Computed values

BEEF-vdW run on PbGe3Te4 [R3m], at 1 GPa finished: absorption edge at α = 10 μm⁻¹ = 1.121 eV, optical reflectivity at a wavelength of 589 nm = 59.17 %, index of refraction n for 589 nm light = 5.340, optical extinction coefficient at a wavelength of 589 nm = 3.482, index of refraction n for 193 nm light = 0.790, optical extinction coefficient at a wavelength of 193 nm = 1.467
HSE06 run on Ca2GeS3 [C2/c] finished: absorption edge at α = 10 μm⁻¹ = 3.085 eV, optical reflectivity at a wavelength of 589 nm = 22.34 %, index of refraction n for 589 nm light = 2.792, optical extinction coefficient at a wavelength of 589 nm = 0.000, index of refraction n for 193 nm light = 1.388, optical extinction coefficient at a wavelength of 193 nm = 2.047
r²SCAN+D3(BJ) run on ordered TiCl1.5Br1.5 [Amm2], ε_biax = -1.5% in the (010) plane finished: absorption edge at α = 10 μm⁻¹ = 1.058 eV, optical reflectivity at a wavelength of 589 nm = 11.98 %, index of refraction n for 589 nm light = 2.034, optical extinction coefficient at a wavelength of 589 nm = 0.198, index of refraction n for 193 nm light = 1.633, optical extinction coefficient at a wavelength of 193 nm = 1.114
TASK run on SrCa2WN4 [Pmn21] finished: absorption edge at α = 10 μm⁻¹ = 4.420 eV, optical reflectivity at a wavelength of 589 nm = 13.80 %, index of refraction n for 589 nm light = 2.182, optical extinction coefficient at a wavelength of 589 nm = 0.000, index of refraction n for 193 nm light = 2.066, optical extinction coefficient at a wavelength of 193 nm = 0.957
PBEsol run on PbMgSe2 [Pmc21] finished: absorption edge at α = 10 μm⁻¹ = 2.177 eV, optical reflectivity at a wavelength of 589 nm = 35.72 %, index of refraction n for 589 nm light = 3.951, optical extinction coefficient at a wavelength of 589 nm = 0.271, index of refraction n for 193 nm light = 1.484, optical extinction coefficient at a wavelength of 193 nm = 1.937
r2SCAN run on Al3InP4S12Se4 [P1], in the Al3GaP4S12Se4 lattice finished: absorption edge at α = 10 μm⁻¹ = 3.429 eV, optical reflectivity at a wavelength of 589 nm = 19.43 %, index of refraction n for 589 nm light = 2.576, optical extinction coefficient at a wavelength of 589 nm = 0.000, index of refraction n for 193 nm light = 2.281, optical extinction coefficient at a wavelength of 193 nm = 1.506
r2SCAN run on Y2ScInO6 [R-3] finished: absorption edge at α = 10 μm⁻¹ = 5.506 eV, optical reflectivity at a wavelength of 589 nm = 11.76 %, index of refraction n for 589 nm light = 2.044, optical extinction coefficient at a wavelength of 589 nm = 0.000, index of refraction n for 193 nm light = 2.783, optical extinction coefficient at a wavelength of 193 nm = 1.027
r²SCAN-L run on In2GaPAs2 [Pm] finished: absorption edge at α = 10 μm⁻¹ = 1.829 eV, optical reflectivity at a wavelength of 589 nm = 39.47 %, index of refraction n for 589 nm light = 4.127, optical extinction coefficient at a wavelength of 589 nm = 0.991, index of refraction n for 193 nm light = 1.104, optical extinction coefficient at a wavelength of 193 nm = 2.480